Simulation summary

GGA-PBEsol run on monoclinic NaLiMnS2 (Cm) finished: net magnetic moment μ = 0.00 μ_B/atom
GGA-PBEsol run on Na3BrI2 (Cm), Cm order with 50% unlike pairs finished: computed band gap = 3.58 eV
GGA-PBEsol run on monoclinic Mg3WN4 (C2/m), biaxially strained by -0.5% in the (001) plane finished: computed band gap = 1.67 eV
PET-MAD-S 1.6 (machine-learned potential) run on monoclinic In3Ga3PSb5 (Pm), [001] axis strained uniaxially by +2.4% finished: elastic strain energy = 4.430 meV/atom, σ_uniaxial (tensile > 0) = 1.955 GPa
GGA-PBEsol run on wurtzite magnesium selenide (P63mc) finished: electron effective mass m* = 0.19 mₑ
GGA-PBEsol run on tetragonal ZrCr4Co (P4/mmm) (remark: doubtful) finished: average DOS within approximately ±0.2 eV of the Fermi level = 1.007 states/eV per atom, spin polarization near EF = 29.15 %, largest single-site spin moment (m_max) = 1.118 μ_B
N12 run on cubic BeCu3Te4 (P-43m) finished: bulk modulus B0 = 58 GPa
r²SCAN run on monoclinic ordered Ga0.375Al0.625P0.125As0.875 (Pm) finished: optical absorption threshold at 10 per micron = 2.726 eV, R(589 nm) = 30.49 %, real part of the complex refractive index at 589 nm = 3.464, Im(ñ) at 589 nm = 0.078, real part of the complex refractive index at 193 nm = 1.389, Im(ñ) at 193 nm = 2.815
sX-LDA run on monoclinic Ra2SrAl2As4 (C2/m) finished: computed direct band gap = 0.512 eV
GLLB-SC run on monoclinic ordered Cd0.25Zn0.75S0.25Se0.75 (Cm) finished: electron effective mass m* = 0.13 mₑ
GGA-PBEsol run on Fe5CoNi (R3m), +4.5% biaxial strain in the (10-10) plane (remark: doubtful: the cells may be in different spin or electronic states, so their differences needn't come from the stated change) finished: net magnetic moment μ = 1.23 μ_B/atom
r²SCAN run on CrRh2Pb (I4/mmm) finished: average DOS within approximately ±0.4 eV of the Fermi level = 0.555 states/eV per atom, largest single-site spin moment (m_max) = 3.386 μ_B
GGA-PBEsol run on BaCrS2 (P4/nmm), -1.5% biaxial strain in the (001) plane finished: strain component in the direction normal to (001) = 0.528 %
GGA-PBEsol run on rhombohedral Mg4PdPt2 (R-3m) finished: C33 = 139.8 GPa, C44 = 37.18 GPa, isotropic Poisson ratio (VRH) = 0.323, longitudinal acoustic velocity (polycrystalline average) = 4.240 km/s, transverse sound velocity vt of the polycrystalline aggregate = 2.169 km/s, elastic Debye temperature θD = 279.6 K
optB88-vdW run on Ba4Cu2Au (P-1), P-1 order (remark: doubtful: it includes the strain energy of another functional's geometry) finished: E − E(C2/m ordering) = -5.626 meV/atom
r²SCAN+D3(BJ) run on orthorhombic VSe5 (Cmcm), ferromagnetic (001) planes stacked antiferromagnetically finished: largest single-site spin moment (m_max) = 1.320 μ_B, total energy referenced to the ferromagnetically initialised calculation = -2.91 meV per V atom